Calculated properties

Ge3TeSe2 [Cm, no. 8], (111)-oriented surface | r2SCAN+D4 | surface energy: 0.37 J/m2
Tm5In3 [P63/mcm, no. 193], (0001)-oriented surface | r2SCAN meta-GGA | surface energy: 1.08 J/m2
BaSb2 [P21/m, no. 11], (100)-oriented surface | r2SCAN+rVV10 | surface energy: 0.48 J/m2
Ta3V7Si6 [P-62m], (10-11) surface | r2SCAN meta-GGA | surface energy: 2.61 J/m2
sulvanite-type Cu3VTe4 [P-43m, no. 215], (211)-oriented surface | r2SCAN meta-GGA (remark: may be polar) | surface energy: 0.55 J/m2
Y7Al2Te2 [Imm2], (011) surface | r2SCAN meta-GGA | surface energy: 0.80 J/m2
Fe3In3Si2 [P-1, no. 2], (010)-oriented surface | r2SCAN meta-GGA | surface energy: 0.75 J/m2
ZrTi4N [C2/c, no. 15], (100)-oriented surface | r2SCAN meta-GGA | surface energy: 2.03 J/m2
Ac3Rh2 [R-3c, no. 167], (01-12)-oriented surface | r2SCAN meta-GGA | surface energy: 0.69 J/m2
PuNi3-type YIr3, (10-11)-oriented surface | r2SCAN meta-GGA | surface energy: 2.13 J/m2
Co3Ir [Pm-3m], (211) surface | r2SCAN meta-GGA | surface energy: 2.56 J/m2
Cs2SnTe4 [Pnma, no. 62], (301)-oriented surface | r2SCAN+rVV10 | surface energy: 0.32 J/m2
Cr5(PO4)4 [P-1, no. 2], (11-3)-oriented surface | r2SCAN+U+rVV10 | surface energy: 0.95 J/m2
MnIn7Ga24N32 [P-43m, no. 215], (110)-oriented surface | r2SCAN meta-GGA | surface energy: 1.74 J/m2
ZrGa4C4 [P-3m1], (0001) surface | r2SCAN meta-GGA | surface energy: 0.48 J/m2
Mg6Ag3Cd [P21/m, no. 11], (010)-oriented surface | r2SCAN meta-GGA | surface energy: 0.83 J/m2